First-principles data

At the r²SCAN+rVV10 level, the etch reaction HfF4(s) + 2 Hdmae(g) → HfF2(dmae)2(g) + 2 HF(g) (dmae = 2-dimethylaminoethoxide) of solid HfF₄ (C2/c) shows an overall reaction energy per atom removed of 2.33 eV.
According to HSE06-D3(BJ)//r²SCAN+rVV10 with a ωB97M-V cluster correction, the etch step (*Si)3SiCl + NH3(g) → (*Si)3Si(NH2) + HCl(g) (NH3 replacing Cl) on Cl-covered Si(111) with one adatom bound to each topmost Si (1.15 nm² cell) (remark: not checked against measurements) has an adsorption energy E_ads before reaction (negative = exothermic) of -0.12 eV, a net energy change from isolated reactants to isolated products of 0.40 eV, an adsorbed product complex energy with respect to the isolated reactants of 0.19 eV and a desorption energy of the gas-phase product of 0.21 eV.
According to DFT-r2SCAN, O_i in amorphous InGaZnO₄ (at a site where it rests at charge 0 as a peroxide ion, with O bonded to Ga at 1.86 Å, and O bonded to Zn at 2.01 Å, In at 2.15 Å) (remark: a learned potential made the glass; not checked against measurements, and a related check on crystals missed; a single hole may be bound too weakly; one site in one model; includes a lasting rearrangement of the glass; a lower form of another sort isn't counted) has a (−1/−2) defect level below the bottom of the conduction band of 1.34 eV and a (−1/−2) defect level above the top of the valence band of 0.11 eV.
At the DFT-PBEsol level, O GB diffusion, Σ13 (431)[1̄11] symmetric tilt boundary in bcc W (remark: the same calculation in r2SCAN missed its lab check) shows a Q along [1̄11] (formation + migration) of 0.83 eV, a Q along [25̄7] (formation + migration) of 1.74 eV, an activation energy difference relative to bulk diffusion, along the easiest direction of 0.63 eV and a Qgb,min − Q_bulk + E_seg of -2.28 eV.